Compound; Space group; Theory; Result
orthorhombic YIr2Ga3; Cmcm, no. 63; r²SCAN; "EFG Vzz (Y) -7.29 ×10²¹ V/m²; (Vxx − Vyy)/Vzz at the Y site 0.62"
cubic Ni2Zn3Si; Fd-3m, no. 227; r²SCAN; "optical absorption per unit volume of a small spherical particle in water between 400 and 700 nm 13 μm²/μm³; optical absorption per unit volume of a small spherical particle in water between 700 and 1350 nm 5.1 μm²/μm³"
Mg5NiPt4; P4/mmm; r²SCAN; bulk resistivity times mean free path along the axis where the product is largest 14.2 ×10⁻¹⁶ Ω m²
monoclinic C2H5K2NO5S2; P21/c, no. 14; r²SCAN+rVV10; "shortest N–H distance 1.03 Å; shortest C–H distance 1.09 Å; shortest C–O distance 1.25 Å; shortest O–S distance 1.48 Å; first-neighbor distance r(S–S) 2.02 Å; shortest K–O distance 2.56 Å"
C15 RbBi2; -; r²SCAN+rVV10; "reflectivity for light of wavelength 450 nm 77 %; reflectivity for light of wavelength 550 nm 86 %; reflectivity for light of wavelength 633 nm 91 %; reflectivity for light of wavelength 650 nm 91 %"
monoclinic AgHgI3; C2/m, no. 12; r²SCAN+rVV10; "average Bader charge of Ag 0.38 e; average Bader charge of Hg 0.43 e; average Bader charge of I -0.27 e"
tetragonal YRuPO; P4/nmm, no. 129; r²SCAN; "shortest Y–O distance 2.25 Å; shortest Ru–P distance 2.31 Å"
orthorhombic ordered MnAs0.5P0.5; Pmmn, no. 59; r²SCAN; "size of the As NMR quadrupolar coupling CQ 15.0 MHz; highest-frequency As NQR line 7.66 MHz; EFG Vzz (P) 1.51 ×10²¹ V/m²; (Vxx − Vyy)/Vzz at the P site 0.92"
BaLaAg4; Pmmm; r²SCAN; density of states at the Fermi level 0.79 per eV per atom
tetragonal Ba5Mg4Ga; P4/mmm, no. 123; r²SCAN; "number of 5p electrons per barium atom in filled states 6.0; Ba 5p-band center vs. EF (occupied states) -14.20 eV; number of 4s electrons per gallium atom in filled states 1.8; Ga 4s-band center vs. EF (occupied states) -5.53 eV; number of 4p electrons per gallium atom in filled states 2.8; Ga 4p-band center vs. EF (occupied states) -0.89 eV"
monoclinic CaAu8Zn2; C2/m, no. 12; r²SCAN; "number of 5d electrons per gold atom in filled states 9.8; Au 5d-band center vs. EF (occupied states) -4.59 eV; number of 3d electrons per zinc atom in filled states 10; Zn 3d-band center vs. EF (occupied states) -7.73 eV"
tetragonal Ni2IrPd; P4/mmm, no. 123; r²SCAN; "G 103 GPa; Young's modulus 268 GPa; ν 0.31; density ρ 13.6 g/cc; bulk modulus (K) 229 GPa; universal anisotropic index 0.50"
MgTaB4; P6/mmm; r²SCAN; "interband imaginary permittivity ε″ at 3 eV 10; interband imaginary permittivity ε″ at 5 eV 9.5"
triclinic Mg2B2O5; P-1, no. 2; r²SCAN; "C24 10.0 GPa; C25 2.2 GPa; C26 -48.7 GPa; C34 27.2 GPa; C35 28.4 GPa; C36 8.8 GPa"
monoclinic Sc6SnSb5; C2/m, no. 12; r²SCAN+rVV10; "L* value 71; CIELAB a* (+ red, − green) 1; b* coordinate in CIELAB colour space -1; metric chroma C*ab 1"
trigonal Sr2CaBi2; P-3m1, no. 164; r²SCAN shifted to the HSE06 gap + SOC; "calculated onset energy in excess of the band gap Eg 0.54 eV; direct absorption onset at α = 10 μm⁻¹ 1.45 eV; direct optical absorption coefficient α at λ = 589 nm 34 per μm; limiting efficiency of a 0.5-micrometre-thick solar cell based on the direct absorption spectrum 6.0 %"